Simulation summary

isolated F atom on free-standing graphene containing a 21.8° tilt GB composed of five- and seven-membered rings by transition-state theory on RPBE-D3(0) on r2SCAN+rVV10 geometries (remark: not checked against measurements; bonds of the sheet break open; the atom probably desorbs more easily than it passes; rough, by a factor of ten or more; no tunnelling) => log10 of the rate constant in s⁻¹ for crossing the barrier through the sheet from the landing site at 25 °C -76.7, log10 of the rate constant in s⁻¹ for crossing the barrier through the sheet from the landing site at 400 °C -27.1
one Si atom on free-standing monolayer h-BN with a four-atom hole (one N and its three neighbours) whose 6 rim atoms each carry one H by transition-state theory on rev-vdW-DF2 on r2SCAN+rVV10 geometries (remark: not checked against measurements; the atom probably desorbs more easily than it passes; assumes that the spin changes freely; rough, by a factor of ten or more; no tunnelling) => log10 of the rate constant in s⁻¹ for crossing the barrier through the sheet from the landing site at 25 °C -6.2, log10 of the rate constant in s⁻¹ for crossing the barrier through the sheet from the landing site at 400 °C 3.9
one C atom on suspended 1H-MoS2 monolayer with a closest-spaced top–bottom pair of S vacancies by transition-state theory on rev-vdW-DF2 on r2SCAN+rVV10 geometries (remark: not checked against measurements; only between two bound sites, not for getting free; rough, by a factor of ten or more; no tunnelling) => log10 of the rate constant in s⁻¹ for crossing the barrier through the sheet from the landing site at 25 °C 4.8, log10 of the rate constant in s⁻¹ for crossing the barrier through the sheet from the landing site at 400 °C 9.4
one B atom on suspended 1H-MoS2 monolayer with a closest-spaced top–bottom pair of S vacancies by transition-state theory on r2SCAN+rVV10 (remark: not checked against measurements; bonds of the sheet break open; only between two bound sites, not for getting free; leaving the opening costs more; rough, by a factor of ten or more; no tunnelling) => log10 of the rate constant in s⁻¹ for crossing the barrier through the sheet from the landing site at 25 °C 1.9, log10 of the frequency factor in s⁻¹ for through-sheet crossing from the as-landed state at 25 °C 12.8, log10 of the rate constant in s⁻¹ for crossing the barrier through the sheet from the landing site at 400 °C 8.0, log10 of the frequency factor in s⁻¹ for through-sheet crossing from the as-landed state at 400 °C 12.9
one Br atom on free-standing graphene with a divacancy rebuilt as three pentagons and three heptagons by transition-state theory on RPBE-D3(0) on r2SCAN+rVV10 geometries (remark: not checked against measurements; bonds of the sheet break open; the atom probably desorbs more easily than it passes; rough, by a factor of ten or more; no tunnelling) => log10 of the rate constant in s⁻¹ for crossing the barrier through the sheet from the landing site at 25 °C -135.8, log10 of the rate constant in s⁻¹ for crossing the barrier through the sheet from the landing site at 400 °C -53.8